Simulation summary

## α-cristobalite SiO2(101) with 4.9 single silanols per nm², surface O atom (bonded to H, and to C of the adsorbate; accepting an H bond from O, donating an H bond to O; 0.5 Å above the adsorbate-free surface's top heavy atom) beside reacted CF2 (turned into CHF2O (with OH from the slab, on Si)), coverage 0.61 per nm²
PBEsol ΔSCF on r2SCAN+rVV10 geometries results
remark: its lab check passed, but had no case like this; other products may be lower
O 1s BE (vs. E_vac of the adsorbate-free surface, one-point calibration to experiment): 539.03 eV
ΔBE(O 1s) vs. the substrate peak: 1.09 eV